Calculated properties

crystal & symmetry & method & result \\
\hline
AlPOTeSe2 & P1 & DFT (PBEsol) & volume 24.8 Å³/atom \\
orthorhombic Hf2 Mg1 Pt2 & Immm, orthorhombic & DFT (PBEsol) & density of states within about 0.2 eV of the Fermi level 0.738 states/eV per atom; shear modulus (Hill average) 53.81 GPa; Young's modulus (Hill average) 145.1 GPa; Drude plasma energy (mean over directions) 4.349 eV; resistivity times mean free path, ρλ (mean over directions) 13.37 10⁻¹⁶ Ω m²; Poisson's ratio (Hill average) 0.348 \\